Cd₂HgTe₃ (Cmc2₁), (110) surface plane, 13.8 Å thick by r2SCAN => ionization potential (IP) 5.5 eV
lanthanum diselenide (LaSe₂) (P2₁/c) by r2SCAN => cell volume per atom 26 Å^3/atom
Ba₂AgZn₃ (Fmmm), neutral Va_Ba center (next to 2 Ag and 10 Zn), 24 atoms per supercell by HSE06 => average DOS within approximately ±0.4 eV of the Fermi level 0.601 states/eV per atom
LaGa₂Al₂ (I4/mmm), Ba_La center, 1/9 substitution by PET-MAD-S 1.6 (machine-learned potential) => substitutional energy 0.7 eV
ordered MoS₀.₆Se₁.₄ (Cm) by r²SCAN+D3(BJ) => E_f -0.8 eV/atom
Ni2AuCu (I-4m2), (100) surface, 7.3 Å film by PBEsol => E_surf 2.0 J/m²
Mn₂FeTaO₆ (R3), Cr_Mn center (site 1 of 2), 1/8 substitution by PBEsol => net spin magnetisation per cell 17 μB, maximum local spin moment 3.998 μB
VTiCN (R3m), O substituting for N (next to 6 Ti), 1 in 8 by r2SCAN => a-axis lattice constant 2.969 Å, lattice parameter c 29.10 Å, ⟨dNN⟩ (dopant site, 6-fold coordination) 2.192 Å, ΔV_atom/V_atom 0.242 %
CaMgIn (Pnma) by MACE-MPA-0 (machine-learned potential) (remark: without LO-TO splitting) => highest phonon wavenumber at q = 0 (without LO–TO splitting) 193 cm-1
A15 V3Au (Pm-3n), Na substituting for Au, 1 in 8 by HSE06 => average DOS within approximately ±0.4 eV of the Fermi level 0.830 states/eV per atom
CuB2SnO6 (P-1, triclinic), neutral Cu on the B site, 30-atom simulation cell, with respect to the elemental phases by HSE06 (remark: doubtful: it includes the strain energy of another functional's geometry) => defect formation energy 7.7 eV
CaNiCN (P4/nmm), (100) surface plane, 10.3 Å thick by LDA (remark: doubtful: it includes the strain energy of another functional's geometry) => E_surf 1.7 J/m²